Calculated properties

1. regular Al-O bond near the interface of the (100) face of orthorhombic HfO2 on amorphous Al2O3, 1.1 Å into the amorphous Al2O3 from interface 1, total charge 0, reaction: Al-O + H2 → Al-H + H-O: DFT-r2SCAN (remark: one path at one site in one model; may include a change elsewhere in the stack; not checked against measurements) relative energy of the initial state (zero: separated neutral site and H2 gas molecule) 1.96 eV, final-state energy relative to the isolated neutral site and gas-phase H2 2.19 eV
2. ordinary Hf–O bond near the interface between the HfO2 film and the In-terminated InAs(001) surface, 3.2 Å into the amorphous HfO2 from interface 1, the upper cation-terminated (001) face of InAs against HfO2, total charge 0, reaction: among the atoms of Hf-O + H2, a step that breaks In-O, In-O, O-Hf, O-Hf, Hf-O and H-H and forms In-O, In-H, O-Hf, O-H, O-Hf, Hf-O and Hf-O: DFT-r2SCAN (remark: one path at one site in one model; not checked against measurements) relative energy of the initial state (zero: separated neutral site and H2 gas molecule) 0.35 eV, final-state energy relative to the isolated neutral site and gas-phase H2 0.68 eV
3. oxygen vacancy near the interface of (0001)-oriented GaN with Al2SiO5, 5.0 Å into the amorphous Al2SiO5 from interface 1, the Ga face, (0001), of GaN against Al2SiO5, total charge 0, reaction: the O vacancy + H2 → 2 H on its cations: HISS (remark: one path at one site in one model; may include a change elsewhere in the stack; not checked against measurements) relative energy of the initial state (zero: separated neutral site and H2 gas molecule) 0.08 eV, ΔE_TS vs. neutral site + H2(g) 2.02 eV, final-state energy relative to the isolated neutral site and gas-phase H2 -0.66 eV
4. host Zr-O bond close to the interface of an amorphous ZrO2 film on amorphous Al2O3, 1.3 Å into the amorphous ZrO2 from interface 1, total charge 0, reaction: Zr-O + H2 → Zr-H + H-O: DFT-HSE06 (remark: one path at one site in one model; an end point may not be fully relaxed; not checked against measurements) relative energy of the initial state (zero: separated neutral site and H2 gas molecule) 1.21 eV
5. a regular Si-O bond near the interface of monoclinic HfO2(001) on amorphous SiO2, 0.6 Å into the amorphous SiO2 from interface 2, total charge 0, reaction: Si-O + H2 → Si-H + H-O: HISS (remark: one path at one site in one model; the bonds that change differ from those named; not checked against measurements) relative energy of the initial state (zero: separated neutral site and H2 gas molecule) 0.00 eV, ΔE_TS vs. neutral site + H2(g) 3.15 eV, final-state energy relative to the isolated neutral site and gas-phase H2 2.12 eV
6. O vacancy close to the o-Hf0.5Zr0.5O2(100)/a-Al2O3 heterointerface, 2.1 Å into the orthorhombic Hf0.5Zr0.5O2 from interface 1, total charge 0, reaction: among the atoms of the O vacancy + H2, a step that breaks Zr-H, Hf-H and Al-O and forms Zr-H, Hf-O and O-H: r2SCAN+rVV10 (remark: one path at one site in one model; not checked against measurements) relative energy of the initial state (zero: separated neutral site and H2 gas molecule) -0.97 eV
7. a regular Al-O bond near the interface of SiO2 on the polar faces of Al0.25Ga0.75N, 0.1 Å into the amorphous SiO2 from interface 1, the metal face, (0001), of Al0.25Ga0.75N against SiO2, total charge 0, reaction: Al-O + H2 → Al-H + H-O: DFT-HSE06 (remark: one path at one site in one model; the reactants have a lower arrangement; not checked against measurements) relative energy of the initial state (zero: separated neutral site and H2 gas molecule) 0.20 eV
8. missing O atom near the interface of amorphous SiO2 with amorphous InGaZnO4, atomistic model 2, 0.5 Å into the amorphous InGaZnO4 from interface 2, total charge 0, reaction: the O vacancy + H2 → 2 H on its cations: DFT-HSE06 (remark: one path at one site in one model; not checked against measurements) relative energy of the initial state (zero: separated neutral site and H2 gas molecule) 0.44 eV, ΔE_TS vs. neutral site + H2(g) 1.66 eV, final-state energy relative to the isolated neutral site and gas-phase H2 -0.49 eV
9. single O vacancy near where noncrystalline Al2O3 meets the (11-20) face of ZnO, 5.5 Å into the ZnO from interface 1, total charge 0, reaction: the O vacancy + H2 → 2 H on its cations: DFT-HSE06 (remark: one path at one site in one model; not checked against measurements) relative energy of the initial state (zero: separated neutral site and H2 gas molecule) 1.86 eV, ΔE_TS vs. neutral site + H2(g) 2.37 eV, final-state energy relative to the isolated neutral site and gas-phase H2 0.75 eV
10. O vacancy close to the o-Hf0.5Zr0.5O2(100)/a-SiO2 heterointerface, 0.3 Å into the orthorhombic Hf0.5Zr0.5O2 from interface 2, total charge 0, reaction: the O vacancy + H2 → 2 H on its cations: r2SCAN+rVV10 (remark: one path at one site in one model; may include a change elsewhere in the stack; not checked against measurements) relative energy of the initial state (zero: separated neutral site and H2 gas molecule) -0.09 eV, ΔE_TS vs. neutral site + H2(g) 0.84 eV, final-state energy relative to the isolated neutral site and gas-phase H2 -0.54 eV